Task: estimate the rigid-ion Morse (force field) result for Mg4ZnO5 (I4/m) (ε_biax = +0.5% in the (100) plane).
Answer: total energy per atom referenced to zero strain 0.484 meV atom⁻¹ and average in-plane stress (tensile positive) 1.626 GPa

Task: estimate the HSE result for LaYSn2 (Amm2) (remark: doubtful: it includes the strain energy of another functional's geometry).
Answer: enthalpy of formation -0.89 eV atom⁻¹

Q: What does Stillinger-Weber (force field) give for Hg2Zn4SeTe5 (P3m1) (remark: without LO-TO splitting)?
A: The maximum zone-center phonon frequency (no LO-TO splitting) is 290 1/cm.

Q: What does LDA give for CaGaSiN (P4/nmm)?
A: The computed band-gap energy is 0.00 eV.

Task: estimate the GAM result for sodium nitrite (C2) (remark: without LO-TO splitting).
Answer: maximum zone-center phonon frequency (no LO-TO splitting) 1393 1/cm
As measured, NaNO2 (ferroelectric, Imm2) has a highest zone-centre phonon of 1320 cm⁻¹ (298 K, A1 internal mode nu1, only TO modes listed).

Task: estimate the MACE-MPA-0 (machine-learned potential) result for TiNb2C2 (Immm).
Answer: cell volume per atom 12.8 Å^3/atom

Task: estimate the LC-ωPBE result for In4AlAs5 (I-4m2) (on the lattice of In4AlP5).
Answer: computed direct band gap 5.781 eV

Q: What does AM05 give for Tl2HgSiSe4 (I-42m) ([110], [001] shear strain component = +1.2%)?
A: The computed band-gap energy is 0.79 eV.

Task: estimate the HSE result for In3Al2P2Sb3 (R3m) (ε_biax = +3% in the (0001) plane).
Answer: computed direct band gap 0.303 eV

Task: estimate the GGA-PBEsol result for CuAgHgGeS4 (I-4).
Answer: transverse wave speed c_T in a polycrystalline solid 1.983 km s⁻¹ and Θ_D (elastic) 241.4 K

Task: estimate the r²SCAN result for NbAu4 (Fmmm).
Answer: electronic DOS in a window of about ±0.4 eV centered on the Fermi energy 0.483 states/eV per atom and maximum zone-centre phonon frequency ω_max of the modelled cell 202.8 1/cm

Task: estimate the r²SCAN result for HgGaAlS3Se (P1) (-3% biaxial strain in the (010) plane, other dimensions held).
Answer: computed direct band gap 2.072 eV

Q: What does r²SCAN give for CaCuP (P63/mmc) (remark: without LO-TO splitting)?
A: The maximum zone-center phonon frequency (no LO-TO splitting) is 301 1/cm.

Q: What does rVV10 give for Pt4S2SeOTe4 (Cm)?
A: The electronic DOS in a window of about ±0.4 eV centered on the Fermi energy is 0.304 states/eV per atom, the G_H is 29.72 GPa, the polycrystalline Young's modulus (Hill) is 76.35 GPa, the maximum zone-centre phonon frequency ω_max of the modelled cell is 296.4 1/cm, the energy of mixing ΔE_mix (reference states: Pt2SSeTe2 and Pt2SOTe2, both in space group P3m1) is 21.88 meV atom⁻¹ and the Poisson's ratio (Voigt–Reuss–Hill average) is 0.284.

Task: estimate the r²SCAN result for HgTlInSnBr4 (Cm).
Answer: mass density 5.961 g/cm³, mean nearest-neighbor separation 3.060 Å, length of lattice vector a 13.69 Å, unit cell dimension b 4.460 Å, unit-cell parameter c 9.475 Å and conventional unit-cell parameter β 112.6 degrees

Q: What does HSE give for Ti6AlSi (P-6m2)?
A: The electronic DOS in a window of about ±0.2 eV centered on the Fermi energy is 0.426 states/eV per atom.

Q: What does GGA-PBEsol give for Hg2PtCu3 (P-3m1)?
A: The enthalpy of formation is 0.02 eV atom⁻¹.

Q: What does rVV10 give for ZrPt2S2Te4 (P3m1) (ε_biax = +2.25% in the (0001) plane)?
A: The cell volume per atom is 25.6 Å^3/atom.

Task: estimate the r²SCAN result for TeO3 (Pnna) (remark: doubtful: two programs disagree under PBEsol).
Answer: enthalpy of formation -0.97 eV atom⁻¹
When TeO3 (R-3c) is measured, the formation enthalpy is -348 kJ/mol (298 K).

Q: What does Stillinger-Weber (force field) give for Zn5S2Se2Te (R3m) (+1.5% biaxial strain in the (10-10) plane)?
A: The cell volume per atom is 23.4 Å^3/atom.

Q: What does GGA-PBEsol give for Y3Sb2Se (P-3m1)?
A: The enthalpy of formation is -1.43 eV atom⁻¹.

Task: estimate the sX-LDA result for magnesium acetylide (P42/mnm).
Answer: computed direct band gap 3.532 eV

Q: What does GGA-PBEsol give for LaFeGe3 (I4mm) (-0.75% biaxial strain in the (001) plane)?
A: The lowest optical phonon frequency at Γ (imaginary shown as negative) is 107.3 1/cm.

Task: estimate the r2SCAN+D4 result for Ga2Al3P4As (Imm2) (remark: doubtful).
Answer: conduction-band effective mass 0.37 m0